Simulation summary

Calculations on monoclinic Cd2Zn4S5Se (No. 8) with hybrid DFT (HSE06) yield a computed maximum gap around the Fermi energy of 2.286 eV and a computed HOMO-LUMO energy gap ΔEHL of 2.286 eV.
Calculations on Au4SiGeO6 (P1) with SCAN (remark: doubtful) yield a hole eff. mass (directional harmonic avg.) of 1.157 m_e.